| formula | symmetry | system | theory | remark | result | measured |
|---|---|---|---|---|---|---|
| Sc2SnO5 | Cmcm | (001) surface, 15.7 Å film | GGA-PBEsol | - | avg. NN distance rNN 2.001 Å; film thickness measured between the outermost atomic centers 13.72 Å; shortest interatomic contact 1.847 Å | - |
| Mg2SSe | P3m1 | (11-20) surface, 8.3 Å film | GGA-PBE | - | valence band maximum below the vacuum level 6.37 eV | - |
| ScAl3N4 | Pm-3m | O substituting for N (next to 6 Al), 25% O | r²SCAN | doubtful | net μ_spin per cell 0.148 μB; largest on-site spin moment 0.039 μB | - |
| rhombohedral scandium aluminum nitride Sc4AlN5 | R-3m, #166 | - | LDA (VWN) | doubtful: the gap is so narrow that the bands may be crossed or inverted | calculated VBM–CBM gap 0.06 eV | - |
| monoclinic Zr5CN4 | C2/m, #12 | neutral nitrogen-site vacancy (site 2 of 2), 30-atom cell, μi = μi(pure element) | r²SCAN | - | ΔEf 3.68 eV | - |
| monoclinic BiSbSeTe2 | Cm, #8 | - | GGA-PBEsol | - | E_form -0.21 eV atom⁻¹ | - |
| FeNiF4 | Cmmm | neutral H interstitial, 24-atom cell | AM05 | - | net μ_spin per cell 8.999 μB; largest on-site spin moment 3.576 μB | - |
| AlBAs2 | R3m | neutral As vacancy (next to 1 Al and 3 B), 28-atom cell | PBE+D3(BJ) | - | calculated largest gap near EF 0.627 eV; calculated highest occupied to lowest unoccupied eigenvalue gap 0.000 eV | - |
| orthorhombic Sn2S3Se | Pmc2_1, #26 | two-dimensional crystal, layer count 1 | LDA | doubtful | valence band maximum below the vacuum level 6.60 eV | - |
| zinc-blende BP(110) surface | - | slab thickness = 6.4 Å | GGA-PBEsol | - | avg. NN distance rNN 1.908 Å; film thickness measured between the outermost atomic centers 5.078 Å; shortest interatomic contact 1.887 Å | - |
| cubic ScN(110) surface | - | slab thickness = 9.6 Å | GGA-PBE | - | surface energy 2.59 J m⁻² | - |
| NaMo3Se3 | P63/m | (0001) surface, 8.9 Å film | GGA-PBE | doubtful: it includes the strain energy of another functional's geometry | surface energy 0.95 J m⁻² | - |
| orthorhombic SnGeO4 | Cmmm, #65 | - | LDA | - | atomic volume 10.4 Å^3/atom | - |
| orthorhombic tantalum oxide Ta2O5 | Cmmm, #65 | - | GGA-PBEsol | - | lattice parameter a 3.846 Å; cell length b 13.02 Å; unit-cell parameter c 3.865 Å | - |
| monoclinic SnGeS2Se2 | Pm, #6 | - | HSE06@PBE | - | calculated minimum direct band gap 0.960 eV | - |
| monoclinic copper niobium oxide CuNbO3(100) surface | C2/m, #12 | slab thickness = 10.2 Å | HSE06 | - | valence band maximum below the vacuum level 6.30 eV | - |
| trigonal ZnSiN2(11-20) surface | P3m1, #156 | slab thickness = 4.6 Å | SevenNet-l3i5 (machine-learned potential) | - | surface energy 1.25 J m⁻² | - |
| GaSbTe3 | R3m | sheet, 3 layers | LDA | doubtful | workfunction 4.84 eV | - |
| rhombohedral Ge4SnSiN8 | R3m, #160 | neutral germanium-site vacancy (4-fold site), 28-atom supercell | r²SCAN | - | net μ_spin per cell 4 μB; largest on-site spin moment 0.598 μB | - |
| InGa2As2Sb | P3m1 | neutral In-on-As antisite (next to 1 Ga and 3 In), 24-atom cell | PBE+D3(BJ) | - | density of states N(E) averaged over approximately EF ± 0.4 eV 0.167 states/eV per atom | - |
| orthorhombic GaB3Sb2P2 | Cmm2, #35 | - | MACE-MPA-0 (machine-learned potential) | doubtful: it relaxed to a cell whose proportions differ from the given one's by over 8% | atomic volume 16.8 Å^3/atom | - |
| orthorhombic P2O5 | Fdd2, #43 | - | HSE06@PBE | - | calculated largest gap near EF 7.602 eV; calculated highest occupied to lowest unoccupied eigenvalue gap 7.602 eV | P2O5 (amorphous): optical gap = 8.6 eV (UV absorption edge) |
| monoclinic Ta-Nb-V compound Ta10NbV | C2/m, #12 | - | GGA-PBE | - | density of states N(E) averaged over approximately EF ± 0.4 eV 1.336 states/eV per atom | - |
| orthorhombic TiNiSi(010) surface | - | slab thickness = 5.4 Å | GGA-PBE | - | workfunction 4.21 eV | - |